compound & symmetry & system & method & result \\
\hline
cubic PbTiO$_3$ & - & - & evGW0@r²SCAN & theoretical band gap 3.31 eV \\
Cs$_2$NaMnH$_6$ & P-3m1 & +1.5% biaxial strain in the (0001) plane & DFT-PBEsol & volume 19.1 Å³ per atom \\
InFeGaF$_6$ & C2 & - & HISS & largest spin moment on one atom 3.645 μB \\
TaNbCr$_4$Mo$_2$ & P-4m2 & - & DFT-r2SCAN & volume 14.0 Å³ per atom \\